[LDA] monoclinic CsBiN (C2/m), C incorporated on the N sublattice, 1-in-8 replacement: DOS within ~0.4 eV of E_F = 0.546 states/eV per atom
[HSE06] Ca2RhIn8 (P4/mmm), neutral In vacancy (site 2 of 3), 33-atom cell: DOS within ~0.4 eV of E_F = 0.358 states/eV per atom